DFT results

| formula | symmetry | case | method | remark | result |
|---|---|---|---|---|---|
| SrCuF₄ | I4/mcm | neutral point defect Vac_F, simulation box of 24 atoms | HSE06 | - | calculated gap between filled and empty levels 1.733 eV; net spin moment of the cell 3 μB; largest spin moment on one atom 0.826 μB |
| SbGaS₂Te | Cc | point defect Bi_Te, sublattice concentration 1/6 | HSE06 | - | calculated gap between filled and empty levels 0.000 eV |
| Rb₂PuO₂Cl₄ | C2/m | point defect N_O, 25% N doping | r2SCAN0 | - | calculated gap between filled and empty levels 3.075 eV; net spin moment of the cell 3 μB; largest spin moment on one atom 2.306 μB |
| pilsenite (Bi4Te3) | R-3m | - | LDA | doubtful: the k-points may have missed a band edge, or a crossing of bands | calculated gap between filled and empty levels 0.112 eV |
| HfS3 | P21/m | Bi substituting for S (site 3 of 3), 1 in 24 | HSE06+D3(BJ) | - | calculated gap between filled and empty levels 0.494 eV; net spin moment of the cell 1 μB; largest spin moment on one atom 0.280 μB |
| PtSSe | - | I substituting for Se in a sheet, 1 in 12 | PBEsol | doubtful: a missing or small moment may come from starting with too little spin, or none | calculated gap between filled and empty levels 0.000 eV |
| CdHg₂S₃ | Cmc2₁ | - | LDA | - | calculated gap between filled and empty levels 0.000 eV |
| Pb₄Sn₃Se₇ | C2/m | point defect Sb_Pb (site 2 of 2), sublattice concentration 1/12 | r²SCAN | - | calculated gap between filled and empty levels 0.000 eV |
| Cu2CdSnS2Se2 | Fmm2 | Te substituting for Se, 1 in 8 | PBEsol | - | calculated gap between filled and empty levels 0.031 eV |
| hexagonal moly disilicide | - | point defect Rh_Si, sublattice concentration 1/18 | AM05 | - | calculated gap between filled and empty levels 0.000 eV |
| BaB₆ (barium boride) | Pm3̄m | point defect Sr_Ba, sublattice concentration 1/8 | r2SCAN+D4+SOC | - | calculated gap between filled and empty levels 0.000 eV |
| Cs₂TeO₃ (caesium tellurite) | P3 | point defect Bi_Te, sublattice concentration 1/6 | DD-r2SCANH | - | calculated gap between filled and empty levels 3.407 eV; net spin moment of the cell 1 μB; largest spin moment on one atom 0.267 μB |
| rocksalt nickel monoxide | - | point defect H_O, sublattice concentration 1/16 | r2SCANh | not the ground state; doubtful: the cell's symmetry or starting geometry may have kept it from a lower structure | calculated gap between filled and empty levels 0.000 eV |
| Ga₅Al₃Sb₈ | Cmm2 | neutral point defect Al_Sb (next to 2 Al and 2 Ga), simulation box of 32 atoms | PBEsol+D3(BJ) | - | calculated gap between filled and empty levels 0.000 eV |
| LiSrCrF₆ | P312 | neutral point defect Hᵢ, simulation box of 27 atoms | HSE06 | - | calculated gap between filled and empty levels 3.065 eV; net spin moment of the cell 10 μB; largest spin moment on one atom 3.695 μB |
| MgCd2Hg4Te7 | P1 | - | PBEsol+D3(BJ) | - | calculated gap between filled and empty levels 0.023 eV |
| Sr₂CoReO₆ | P2₁/c | neutral point defect Co_Sr, simulation box of 40 atoms | WC | not the ground state | calculated gap between filled and empty levels 0.000 eV |
| scheelite-type yttrium vanadate | - | point defect Au_V, sublattice concentration 1/4 | GW (G0W0 from r2SCAN) | - | calculated gap between filled and empty levels 1.182 eV |
| LiLa₂FeO₆ | R3̄ | point defect Pd_Fe, sublattice concentration 1/4 | PBE0-1/3 | not the ground state | calculated gap between filled and empty levels 2.064 eV; net spin moment of the cell 10 μB; largest spin moment on one atom 2.857 μB |
| SnGeSi₄ | Pm | point defect P_Si (site 4 of 8), sublattice concentration 1/16 | mBEEF | - | calculated gap between filled and empty levels 0.000 eV |
| W₃MoSeTe₇ | P3m1 | neutral point defect Vac_W (site 2 of 3), simulation box of 36 atoms | r2SCAN+rVV10 | - | calculated gap between filled and empty levels 0.000 eV |
| Zr₂I₅Cl | Amm2 | point defect Te_I (site 2 of 3), 20% Te doping | PBEsol | - | calculated gap between filled and empty levels 0.000 eV |
| SnGe₂Si₅ | I4̄2m | neutral point defect Vac_Ge, simulation box of 32 atoms | HSE06 | - | calculated gap between filled and empty levels 0.000 eV |
| Ba2InSbO6 | Fm-3m | Hg substituting for In, 1 in 4 | HSE06 | - | calculated gap between filled and empty levels 0.000 eV |
| Ba₅B₄O₁₀F₂ | C2/c | point defect Si_B (site 2 of 2), sublattice concentration 1/8 | LDA | - | calculated gap between filled and empty levels 0.795 eV |
| Y₂OBr₂ | - | neutral point defect Vac_O in a sheet, simulation box of 20 atoms | AM05 | - | calculated gap between filled and empty levels 0.000 eV |
| hexagonal tungsten silicide | - | point defect Ru_Si, 16.7% Ru doping | r2SCAN+SOC | - | calculated gap between filled and empty levels 0.000 eV |
| rock-salt ScN | Fm-3m | - | vdW-DF3-opt1 | - | calculated gap between filled and empty levels 0.095 eV |
| ScO₂ (scandium dioxide) | C2/m | point defect As_O (next to 4 Sc), sublattice concentration 1/16 | LDA | - | calculated gap between filled and empty levels 0.322 eV |
| In₂Ga₃AsSb₄ | Cm | neutral point defect Vac_Ga (site 3 of 3), simulation box of 30 atoms | HSE06 | - | calculated gap between filled and empty levels 0.000 eV; net spin moment of the cell 1 μB; largest spin moment on one atom 0.141 μB |
| Pb₂CdS₂Se | I4/mmm | point defect P_S, 10% P doping | r2SCAN+rVV10 | - | calculated gap between filled and empty levels 0.000 eV |
| BaAg₂GeSe₄ | I222 | - | PBEsol | - | calculated gap between filled and empty levels 0.069 eV |